First-principles data

Formula & System & Theory & Remark & Thermochemical threshold E$_{th}$(0 K) [eV] \\
\hline
gas-phase ion-pair formation e⁻ + Ir(C4H6) → Ir⁻ + 1,3-C4H6⁺ + e⁻ & ligand: butadiene & B2GP-PLYP-D3(BJ)//ωB97X-D3(BJ) & not checked against measurements & 9.67 \\